Calculated properties

## MgGa2O4(001) (spinel type) covered by Rh(001)
r²SCAN+rVV10 with HSE06 band edges results
electron barrier: 2.05 eV

## I4/m Ti5Se4(100) on Fm-3m BaS(100)
r²SCAN+rVV10 with HSE06 band edges results
remark: this method failed a lab check: a barrier's change between two metals on one substrate
electron barrier: 0.401 eV
hole barrier: 2.66 eV

## ZnS(001)–TaSi2 interface
r²SCAN with HSE06 band edges results
remark: this method failed a lab check: a barrier's change between two contacts on one III–V crystal; this method failed a lab check: a barrier's change between two nitrides or other such compounds on Si or Ge
electron barrier: 1.22 eV
hole barrier: 2.14 eV

## monolayer GaSe on Ti3C2Cl2
r²SCAN+rVV10 with HSE06 band edges results
remark: this method failed a lab check: a barrier's change between two contacts, against spectra
electron barrier: 1.25 eV
hole barrier: 1.74 eV

## CrN(100) with a Zr3Al3C5(0001) overlayer
r²SCAN+rVV10 with HSE06 band edges results
remark: this method failed a lab check: a barrier's change between two metals on one substrate
electron barrier: 0.245 eV
hole barrier: 1.37 eV

## Ca2PI(10-14) with a TiC(100) overlayer
r²SCAN+rVV10 with HSE06 band edges results
remark: this method failed a lab check: a barrier's change between two metals on one substrate
electron barrier: 0.00908 eV
hole barrier: 2.32 eV

## tetragonal HfO2(100) with a Cu6Sn5(100) overlayer, lattice match 2
r²SCAN+rVV10 with HSE06 band edges results
remark: this method failed a lab check: a barrier's change between two metals on one substrate
electron barrier: 2.26 eV
hole barrier: 4.05 eV

## Ag2O(110) with an Au(110) overlayer, lattice match 2
r²SCAN+rVV10 with HSE06 band edges results
remark: this method failed a lab check: a barrier's change between two metals on one substrate
electron barrier: 0.422 eV
hole barrier: 0.609 eV

## HfGeO4(001) with a TiN(100) overlayer
r²SCAN+rVV10 with HSE06 band edges results
remark: this method failed a lab check: a barrier's change between two metals on one substrate
electron barrier: 1.08 eV
hole barrier: 5.17 eV

## antimonene monolayer supported on VSe2
r²SCAN+rVV10 with HSE06 band edges results
remark: this method failed a lab check: a barrier's change between two contacts, against spectra
electron barrier: 1.30 eV
hole barrier: 0.167 eV

## Pm-3m TiRe(110) on I-42d AgInSe2(110)
r²SCAN+rVV10 with HSE06 band edges results
remark: this method failed a lab check: a barrier's change between two metals on one substrate
electron barrier: -0.402 eV
hole barrier: 1.28 eV

## BaB2Se6(001) with a Hf5Ge3(10-10) overlayer
r²SCAN+rVV10 with HSE06 band edges results
remark: this method failed a lab check: a barrier's change between two metals on one substrate
electron barrier: 1.24 eV
hole barrier: 1.35 eV

## ZnGa2Te4(100) with an Ag2F(10-10) overlayer
r²SCAN+rVV10 with HSE06 band edges results
remark: this method failed a lab check: a barrier's change between two metals on one substrate
electron barrier: 1.29 eV
hole barrier: 0.254 eV

## SiC(111)B [F-43m] with a Ti2AlC(0001) overlayer
r²SCAN+rVV10 with HSE06 band edges results
remark: this method failed a lab check: a barrier's change between two metals on one substrate
electron barrier: -0.141 eV
hole barrier: 2.36 eV

## P42/mnm RuO2(110) on C2/m Lu2Si2O7(010), fit 2
r²SCAN+rVV10 with HSE06 band edges results
remark: this method failed a lab check: a barrier's change between two metals on one substrate
electron barrier: 5.63 eV
hole barrier: 1.10 eV

## CaCO3(10-14) with a Ru(10-10) overlayer
r²SCAN+rVV10 with HSE06 band edges results
remark: this method failed a lab check: a barrier's change between two metals on one substrate
electron barrier: 3.41 eV
hole barrier: 3.72 eV